First-principles data

Compound	Space group	Method	Density of states within about 0.2 eV of the Fermi level [states/eV per atom]
In5N4P	R3m	r²SCAN	0.064